Compound	Symmetry	System	Functional	Remark	Result
orthorhombic titanium monosilicide(010)	#62	axes: 6.5 × 3.6 × 5.0 Å	rev-vdW-DF2	not checked against measurements	E_surf 2.1 J m⁻²
wurtzite Al0.83Sc0.17N containing 16.7 at.% yttrium relative to total cations	-	fully relaxed, one Al32Sc8Y8N48 SQS, uniform switching through the layered hexagonal (P6_3/mmc) structure	DFT-LDA	the same calculation in r2SCAN+rVV10 missed its lab check; real films switch at far lower fields	E_c,int from the path's maximum slope, forward direction 14.1 MV/cm; theoretical intrinsic coercivity from the steepest slope of the polarization-reversal path, backward 16.3 MV/cm
SiC	P63mc	interstitial C at the Si core of the basal 90° Shockley partial, 4H polytype, Burgers vector 1/3⟨1-100⟩, line along ⟨11-20⟩, glide plane (0001), core structure: glide set, with the double-period reconstruction, one defect per 12.3 Å of line	r2SCAN meta-GGA	-	distance of the lowest-energy site from the dislocation core centre, charge state 0 0.5 Å; excess Voronoi volume, in the undecorated dislocation core, of the lowest-energy site for defect charge 0 3.1 %
dissociative electron attachment to gas-phase CuCl(NH3) yielding Cl⁻ and Cu(NH3)	-	-	ωB97M-V//ωB97X-D3(BJ)	not checked against measurements	reaction threshold energy from thermochemistry at 0 K 1.42 eV
gaseous Ni(CO)3(PF3)	-	name: tricarbonyl(trifluorophosphine)nickel	B2GP-PLYP-D3(BJ)//ωB97X-D3(BJ)	not checked against measurements; the double hybrid and the other functionals disagree	vertical IE 10.70 eV; adiabatic ionization potential 10.22 eV
reaction Mo(CH3C(CH2)(CH3)N)((CH3)3CN)* → Mo((CH3)3CN)* + CH3C(CH2)(CH3)N* on Mo/N-terminated β-Mo2N(001)	-	-	harmonic transition-state theory on optB88-vdW//rev-vdW-DF2	the same calculation in rev-vdW-DF2 missed its lab check on barriers; the program warned about an electronic state	log10(k_f/s⁻¹) at 200 °C -3.2; log10(k_f/s⁻¹) at 300 °C -0.4; log10(k_f/s⁻¹) at 400 °C 1.6; log10 k_b (s⁻¹ per site, unit coverages) at 300 °C 9.6
Si(100)-(2×1), with one Cl on each dimer atom	-	reaction Cl* + SiH3Cl → H* + SiH2Cl2, 1.18 nm² cell, gas at 10 Pa	transition-state theory on r2SCAN+rVV10	this method missed its lab check on sticking probabilities	Arrhenius parameter E_a for the rate constant from the adsorbed state at 250 °C 1.49 eV; log10 of the prefactor of the reaction from the adsorbed state in s⁻¹ at 250 °C 11.1; log10(k/s⁻¹) from the adsorbed state at 250 °C -3.3; base-10 logarithm of the reverse rate coefficient in s⁻¹ at 250 °C -4.4; log10 of the reactive uptake coefficient at 250 °C -17.2
originally adsorbate-free bixbyite In2O3(111) following oxygen-to-bromine exchange (5.1 O removed per nm², 2 Br added per O removed)	-	1.78 nm² slab cell	HSE06//r2SCAN+rVV10	a rebuilt layer, which a real surface needn't reach	highest occupied energy level in the top half of the slab with respect to vacuum -8.12 eV; LUMO level of the upper half of the slab relative to vacuum -5.12 eV
gas-phase dissociative ionization e⁻ + AlBr3(OMe2) → AlBr2(OMe2) + Br⁺ + 2 e⁻	-	-	CCSD(T)//ωB97X-D3(BJ)	not checked against measurements	reaction threshold energy from thermochemistry at 0 K 16.22 eV
alpha-quartz silicon dioxide	-	H interstitial adjacent to an O interstitial, lowest-energy configuration for each charge state	HSEsol	not checked against measurements	minimum principal component of the elastic dipole tensor, charge state +1, Fermi level at the valence band maximum (positive for expansion) 0.3 eV; intermediate principal value of the elastic dipole tensor (positive = expansive) for charge state +1, Fermi level at the VBM 1.7 eV; highest elastic dipole principal value for the defect with charge +1, Fermi level at the top of the valence band (expansion positive) 4.2 eV
gaseous GaMe2(SH)	-	name: dimethyl(sulfanyl)gallium	ωB97M-V without VV10//ωB97X-D3(BJ)	not checked against measurements	mean electronic polarisability at zero frequency 11.6 Å3
the gas-phase abstraction Ni(dmap)2 + H → Ni(CH3N(CH2)CH2CH(CH3)O)(dmap) + H2	-	dmap: 1-dimethylamino-2-propoxide	PW6B95-D3(BJ)//ωB97X-D3(BJ)	the same calculation in ωB97M-V missed its lab check on activation energies; spin-contaminated	doublet TS enthalpy relative to isolated reactants (T = 298 K) 18.3 kJ mol⁻¹